V<sub>3</sub>HfNiNa<sub>3</sub>O<sub>12</sub> [Ia-3] was studied in DFT-r2SCAN, where its K<sub>0</sub> equals 82 GPa.
TiBe<sub>4</sub>PbO<sub>7</sub> [F-43m] was studied in an optimally tuned hybrid (PBE-based), where its tuned short-range exact-exchange admixture equals 25.6 % and its spread of the Wannier function used for tuning equals 1.27 Å².